1. a-Si3N4 (NH2 areal density = 4.3 nm⁻², NH areal density = 4.3 nm⁻²), etch step (*N)2SiF2 + HF(g) → (*N)SiF3 + *NH (HF breaking the Si-N back bond; once the site has reacted with 1 HF), central Si with r(Si–F) = 1.59, 1.61 Å and r(Si–N) = 1.73, 1.75 Å before reaction, scissile bond 1.73 Å, A_cell = 1.16 nm²: HSE06-D3(BJ)//r2SCAN+rVV10 (remark: not checked against measurements; one patch of a glass that a learned potential made; one site of one small amorphous model; the surface is metastable, as it has a lower form) binding energy of the reactant to the surface (negative if bound) -0.39 eV
2. HfZrO4 [Pc], vacancy of O, polar orthorhombic phase, Hf and Zr in alternate (001) planes, charge +1, spin 1/2, on the O site with 1 Hf and 2 Zr at a mean 2.11 Å, about C1 symmetry, nucleus: Zr with 6 O at 2.01 to 2.25 Å, 3.94 Å from the atom with the most spin: DD-PBE0 on HSE06 geometries quadrupole interaction constant eQV_zz/h for zirconium-91 -40.6 MHz, spin density integrated over the atom's Voronoi cell 0.152 electrons
3. amorphous ternary oxide containing indium and zinc in a mole ratio of 1 to 2, O atom (bonded to 3 In and 1 Zn; 3.82 Å from the defect) at interstitial H (charge +1; as a hydroxyl; nearest metals Zn at 2.3 Å, Zn at 2.4 Å, In at 2.4 Å, Zn at 2.4 Å and In at 2.8 Å): HSE06 on r2SCAN geometries (remark: such values missed their lab check; a learned potential made the glass) C_Q (e²qQ/h) of ¹⁷O 1.88 MHz
4. encounter complex of PtCl2(CO) and SiH2Cl2 en route to the oxidative-addition product PtH(SiHCl2)Cl2(CO) in the gas phase, multiplicity: singlet: PW6B95-D3(BJ)//ωB97X-D3(BJ) (remark: not checked against measurements) relative enthalpy at 298 K (vs. separated reactants) -83.7 kJ/mol
5. amorphous In-Ga-Zn oxide (In:Ga:Zn = 4:1:1), O atom (bonded to 3 In and 1 Ga; 3.58 Å from the defect) at an O vacancy (charge 0; the missing O was bonded to 4 In; nearest metals In at 1.6 Å, In at 2.0 Å, In at 2.2 Å, In at 2.6 Å and Ga at 3.7 Å): r²SCAN (remark: such values missed their lab check; a learned potential made the glass; it may ionize in a larger cell) C_Q (e²qQ/h) of ¹⁷O 2.78 MHz, EFG asymmetry parameter η 0.46
6. non-crystalline In2O3, reaction In-O + H2O → In-OH + H-O of one molecule with one In-O bond, molecular precursor state for attack at In bonded to 6 O, leaving O bonded to 3 In at 98° and 138° to the target bond, a single 2.02 Å bond selected for low TS energy: r2SCAN+rVV10 (remark: a learned potential made the glass; other bonds change too) atoms-in-molecules (AIM) charge on the In undergoing attack 1.92 e, QTAIM charge of the leaving O atom -1.27 e, Bader charge of the molecule-derived O -1.32 e, Bader charge on the transferred H atom 0.63 e
7. Ir(111), with a quarter layer of O in fcc hollows (2×2), As atom (bonded to 3 H, and to Ir of the surface) of intact adsorbed AsH3, coverage 0.98 per nm²: PBEsol ΔSCF on r2SCAN+rVV10 geometries (remark: its lab check passed, but had no case like this; its calibration, in a metal, may not carry over) As 3d5/2 binding energy (referenced to the Fermi level, calibrated to one measured line) 42.42 eV
8. an N dangling bond (backed by two Si) near the interface of Si2N2O on Si(001), 4.7 Å into the amorphous Si2N2O from interface 2: r²SCAN (remark: one site in one model; shallow levels aren't counted) stable charge state throughout the Si band gap -1 e
9. one Bi atom on a perfect, vacancy-free 1T-PtSe2 ML sheet (freestanding): r2SCAN+rVV10 (remark: not checked against measurements) energy barrier for passing through the monolayer from the landing site 2.70 eV
10. (O2)_i in a-GaZnO (Ga:Zn = 1:1), site bordering a void, geometry at charge 0: spin-triplet O2, one O without metal bonds, the other with d(O–Zn) = 2.39 Å: r²SCAN (remark: a learned potential made the glass; not checked against measurements, and a related check on crystals missed; one site in one model) effective correlation energy U_eff 0.66 eV
11. gas-phase dissociative ionization e⁻ + BCl(NEt2) → BCl + NEt2⁺ (rearranged) + 2 e⁻: r2SCAN-D4//ωB97X-D3(BJ) (remark: not checked against measurements) 0 K thermochemical threshold energy 9.07 eV
12. a-SiO2 (4.1 OH/nm²), reaction Mo(C6H6)2 → Mo(C6H6)* + C6H6, slab cell with a surface area of 1.45 nm²: r2SCAN+rVV10 (remark: this method missed its lab check on barriers; a lower path may exist; a structure isn't fully relaxed; one patch of a glass that a learned potential made; the products lie above the transition state; the slab has a lower form) TS energy relative to separated reactants 0.62 eV
13. ScI3 [R-3]: r2SCAN+rVV10//rev-vdW-DF2 (remark: not checked against measurements; counts from a magnetic state of an element, which rev-vdW-DF2 finds nonmagnetic) formation energy per atom (from solid Sc and I₂ gas) -1.74 eV/atom
14. YAl3N4 [Cm], interstitial Co, an ordered alloy: r²SCAN Co–N nearest-neighbour bond length for charge +3 1.92 Å, Co–N nearest-neighbour bond length for charge +2 1.95 Å, Co–N nearest-neighbour bond length for charge +1 1.82 Å, Co–N nearest-neighbour bond length for charge 0 1.83 Å, Co–N nearest-neighbour bond length for charge -1 2.06 Å
15. an isolated pair of neutral Ru and Ir atoms, lowest electronic state found, relative to the separate atoms: scalar-relativistic Hartree-Fock (remark: not checked against measurements; lacks spin-orbit coupling, which matters here) E_int at R = 1.1 Å 148.1 eV, E_int at R = 1.2 Å 89.98 eV, E_int at R = 1.3 Å 54.70 eV, E_int at R = 1.4 Å 33.42 eV, E_int at R = 1.5 Å 20.79 eV, E_int at R = 1.6 Å 13.46 eV
16. bare Cu(111) surface, reaction AlMe2(OiPr) → AlMe(OiPr)* + Me* (AlMe2(OiPr) = isopropoxodimethylaluminium) at a full inhibitor layer of acetylacetone (enol) (bound by Hacac → C5H7O2* + ½ H2; 2.7 per nm²), slab cell with a surface area of 1.48 nm²: optB88-vdW//r2SCAN+rVV10 (remark: not checked against measurements; the inhibitors move aside, over an unknown barrier; the top may be a constrained point on the way into the layer) TS energy relative to separated reactants -0.35 eV, change in transition-state energy on inhibition, inhibited minus uninhibited, most favourable site on each surface 0.44 eV
17. Si30C10O55H30 model of organosilicate glass (SiCOH) with a methyl-to-silicon ratio of 1:3, one HCl molecule: r2SCAN+rVV10 (remark: not checked against measurements; the glass is a bond-switching model; in some cells one of the path's saddles is unconfirmed, so the barrier may be too low, or the top is approximate, as no saddle converged, or what the saddle joins is unconfirmed, or a lower path may be missing) median Ea for permeation (highest transition state on the easiest route through the glass vs. the free gas, n = 5 cells) 0.40 eV, permeation barrier including zero-point energy, from the gas phase to the top of the easiest path through the glass (median over 5 cells) 0.46 eV, median diffusion activation energy ED (5 cells, maximum along the most favourable pathway through the glass, measured from the most stable site) 0.83 eV, median ZPE-corrected diffusion barrier over 5 cells, from the most stable site to the highest point of the easiest path through the amorphous network 0.84 eV
18. amorphous porous organosilicate (SiCOH) with a 2:3 molar ratio of methyl groups to silicon (Si27C18O45H54 structural model), reaction Si-CH3 + HF → Si-F + CH4 of one molecule with one Si-CH3 bond, site selected for a low-lying product state, Si–C distance 1.84 Å, first shell of 3 O and 1 C for the attacked Si, 3 H and 1 Si for the leaving C, Si–C–neighbor angles 109°, 111°, 113°: transition-state theory on r2SCAN+rVV10 (remark: not checked against measurements; the glass is a bond-switching model; may be several orders of magnitude too high; no tunnelling or back reaction) log₁₀ k (k in s⁻¹, from the reactant complex, 25 °C) -13.1, log10(r/s⁻¹) for the per-bond rate r at 25 °C and an equilibrium gas pressure of 1 bar -17.5
19. amorphous ternary oxide containing indium and gallium in a mole ratio of 3 to 1, Ga atom (bonded to 4 O; 3.29 Å from the defect) at interstitial H (charge +1; as a hydroxyl; nearest metals In at 2.6 Å, In at 2.7 Å, In at 2.8 Å, In at 2.9 Å and In at 3.0 Å): r²SCAN (remark: not checked against measurements; a learned potential made the glass; includes a lasting rearrangement of the glass; without the cell's charged background, about 0.2 eV higher per unit of positive charge; with the core hole its sign may differ) Ga 1s binding energy shift in the initial-state approximation, relative to the Ga mean in the pristine film 0.13 eV, initial-state Ga 1s core-level binding energy shift relative to the same atom in the defect-free structure 0.09 eV
20. reaction Ru(Me-amd)2(CO)2(g) + 4 (CH3)2NNH2(g) → Ru(s) + 4 CH3NCH2(g) + 8 HCN(g) + 2 CO(g) + 11 H2(g), Me-amd: N,N'-dimethylacetamidinate: rev-vdW-DF2 (remark: this method missed its lab check, putting depositions too far uphill) ΔEel for the reaction 16.90 eV, Gibbs free energy change at 200 °C for gaseous reactants and products each at 1 bar 0.06 eV, Gibbs free energy change at 300 °C for gaseous reactants and products each at 1 bar -2.75 eV, Gibbs free energy change at 400 °C for gaseous reactants and products each at 1 bar -5.60 eV
21. wurtzite GaN with B on 4.17% of the cation sites, (0001) film at -1% biaxial strain, one quasi-random Ga46B2N48 cell, uniform polarization reversal through the layered hexagonal structure: HSE06 on r2SCAN+rVV10 geometries (remark: not checked against measurements) ferroelectric switching barrier 574.2 meV per formula unit
22. gaseous RuOBr2⁺, doublet, cation of: dibromooxoruthenium: r2SCAN-D4//ωB97X-D3(BJ) electronic energy of the quartet relative to the doublet 0.16 eV
23. an isolated pair of neutral Ne and Cu atoms, lowest electronic state found, relative to the separate atoms: scalar-relativistic Hartree-Fock (remark: not checked against measurements) E_int at R = 0.15 Å 9819.5 eV, E_int at R = 0.2 Å 5582.8 eV, E_int at R = 0.25 Å 3523.9 eV, E_int at R = 0.3 Å 2371.7 eV, E_int at R = 0.35 Å 1590.6 eV, E_int at R = 0.4 Å 1091.8 eV
24. orthorhombic C4NiSc3 [Immm], r2SCAN-relaxed structure, a < b < c: HSE06 + Boltzmann transport with a constant mean free path (remark: the same calculation in r2SCAN missed its lab check; the mean Hall coefficient's sign depends on the scattering that is assumed; so anisotropic that a polycrystal's value can lie far from the mean) weak-field ordinary Hall coefficient at 295 K with the magnetic field along the a axis 24.2 ×10⁻¹⁰ m³/C, low-field Hall coefficient R0 for H ∥ b at T = 295 K 2.01 ×10⁻¹⁰ m³/C, ordinary part of the weak-field Hall coefficient at 295 K for H//c (RH < 0 if electron-like) 3.88 ×10⁻¹⁰ m³/C, ordinary ⟨RH⟩ (295 K, B → 0, orientation average) 10.0 ×10⁻¹⁰ m³/C
25. the gas-phase reaction CdBr2 → CdBr + Br: ωB97M(2)//PBE0-D3(BJ) bond dissociation enthalpy at 298 K 335.3 kJ/mol
26. (001)Si/Si4O5N2 structure, added O atom (bonded to 1 H at 0.97 Å and 1 Si at 1.63 Å with an angle of 120°; 0.3 Å into the amorphous Si4O5N2 from the interface) at a Si dangling bond (backed by three Si, a model of the Pb1 centre) with added OH (charge 0; 0.1 Å into the amorphous Si4O5N2 from the interface) in a stack: HSE06 ΔSCF (remark: atoms' shifts narrowly missed their lab check; one small model of the interface) core-level shift (CLS) of O 1s from its mean binding energy inside the pristine (defect-free) amorphous Si4O5N2 -1.36 eV
27. YPdZn [Pnma], r2SCAN structure, axes b < a < c: LAK ballistic conductance per unit area across the (001) plane 0.262 ×10¹⁵ S/m², ballistic conductance per unit area across the (100) plane 0.435 ×10¹⁵ S/m², ballistic conductance per unit area across the (010) plane 0.597 ×10¹⁵ S/m², ballistic conductance per unit area across the (110) plane 0.601 ×10¹⁵ S/m², ballistic conductance per unit area across the (101) plane 0.372 ×10¹⁵ S/m², ballistic conductance per unit area across the (011) plane 0.543 ×10¹⁵ S/m²
28. TiN(111)/a-HfO2/TiN(111) stack with 5.2 excess O nm⁻² and an interstitial N, at interface 1, 1.6 Å away from the last atomic plane of the electrode, 8.6×10¹³ cm⁻²: LAK (remark: one site in one model; the defect moves or rebonds away from this site) defect-induced gain in Bader electrons of the electrode -0.46, Bader charge of the N atom -1.84 e
29. the aqueous cleavage of the Si-N bond of Si(NH2)2F-NHSiH3 (a cluster model of silicon nitride) by NH3, 3 further explicit waters, etchant at 1 mol/L, associative path: ωB97M-V/C-PCM//B3LYP-D4 (remark: this method missed its lab check; probably overstates the barrier, as another protonated group would leave first; ωB97M-V's Si-N barriers are far below those from measured etch rates) effective activation Gibbs energy at 25 °C (maximum rise above the lowest preceding minimum, reactants included) 98.9 kJ/mol, log10 of the Eyring rate constant per bond (s⁻¹) at 25 °C and 1 M etchant -4.5
30. tetragonal CaCu2Si2 [I4/mmm]: r²SCAN (remark: not checked against measurements) Si s contribution to the projected density of states at the Fermi level 5 %, Si p contribution to the projected density of states at the Fermi level 56 %, percentage Si d character of the projected density of states at the Fermi level 1 %
31. Si(001)-2×1 with all other surface sites capped by H, band of the rock of NH2 bonded to Ge (one mode per cell) at the reacting site after the step NH3(g) → NH2* + H* (at the two atoms of one dimer (bare Ge and bare Ge)), A_cell = 2.4 nm²: r2SCAN+rVV10 (remark: the product may have lower forms) harmonic frequency 881 cm^-1, harmonic frequency of the deuterated isotopologue (D replacing H) 652 cm^-1
32. low-density a-InGaZnO4 (ρ = 4.75 g/cm³), In atom (neighbours O at 2.06, 2.11, 2.13, 2.13 and 2.15 Å; nearest metal Ga at 3.10 Å; 2.54 Å from the defect) at an O vacancy (charge +1; the missing O was bonded to 3 In and 1 Ga; nearest metals In at 2.0 Å, In at 2.3 Å, In at 2.5 Å, Ga at 2.7 Å and Zn at 3.5 Å): LAK on r2SCAN geometries (remark: a learned potential made the glass; this form is never the stable one in HSE06) atomic s spin population ρs in the PAW sphere 0.001 electrons, p-orbital spin population in the atom's PAW sphere 0.000 electrons, l = 2 spin population in the atom's PAW augmentation sphere 0.001 electrons